Computed values

formula  system  method  remark  result
Rh(100) covered with a layer of atomic F  10.4 fluorine atoms per square nanometer  RPBE on rescaled rev-vdW-DF2 geometries  the same calculation in rev-vdW-DF2 missed its lab check on pure metals  mean E_ads per F from HF(g) with release of ½ H₂(g), negative for exothermic adsorption 0.31 eV
Ga_Al point defect close to the interface of amorphous Al₂O₃ on amorphous In₃GaZn₂O₈  site in the amorphous Al₂O₃ film, 0.6 Å off interface 2, CN = 5 (O)  HSE06  one site in one model  net spin magnetic moment in charge state 0 0.00 μ_B; shortest bond length of the Ga atom, to O, charge state 0 1.883 Å; partial charge of the gallium atom from intrinsic atomic orbitals, charge state 0 1.11 e
aqueous-phase scission of the gallium–phosphorus bond in Ga(OH)₂(H₂O)-PH₂ (a molecular model for GaP) by HF  direct mechanism with no adduct intermediate, 3 additional explicit waters, etchant concentration 1 mol/L  PBE0-D3(BJ)/SMD//B3LYP-D4  this method missed its lab check; the change with temperature is unreliable; the metal has fewer neighbors than in many solids, so may react far more easily than its film; the metal may hold too few waters; ωB97M-V's barriers on metals are below measured ones  log₁₀(k_TST/s⁻¹) per bond (80 °C, [etchant] = 1 M) 1.9
Ge–Sn bond cleavage in GeH₂(OH)-SnH₃ (a cluster model of GeSn) by F⁻ in aqueous solution  direct mechanism with no adduct intermediate, 3 additional explicit waters, etchant concentration 1 mol/L  ωB97M-V/C-PCM//B3LYP-D4  this method missed its lab check  overall free-energy barrier ΔG‡ (25 °C, largest climb from the reactants or any earlier minimum) 100.9 kJ/mol; log₁₀(k_TST/s⁻¹) per bond (25 °C, [etchant] = 1 M) -4.9